{"compound": "tetragonal TiSrO₃", "system": "substitutional Os impurity at the Ti site (Os_Ti), charge -1, spin 1/2, about C4h symmetry, nucleus: Os with 6 O at 1.99 to 2.02 Å, part of the defect and with the most spin", "method": "hybrid DFT (HSE06)", "remark": "transition-metal guests' couplings missed their lab check; much of the isotropic part may be the PAW potential's error; the PAW potential made test molecules' isotropic parts too large; some of the distortion may be the host's own; the orbital term is left out, and may be large; the isotropic part lacks core polarization; in a test radical the isotropic part was over 25% off the all-electron value", "smallest-magnitude principal Os-189 HFCC [MHz]": -293, "principal Os-189 HFCC of intermediate magnitude [MHz]": -293, "largest-magnitude principal value of the ¹⁸⁹Os hyperfine tensor [MHz]": -516}